Simulation summary

| compound | space group | method | remark | ΔH_f [eV/atom] |
|---|---|---|---|---|
| SbGaSe₂Te | R3m | r²SCAN+D3(BJ)-ATM | - | -0.3 |
| Sn₂HfO₆ | I4/mmm | DFT (LDA) | doubtful: it includes the strain energy of another functional's geometry | -2.5 |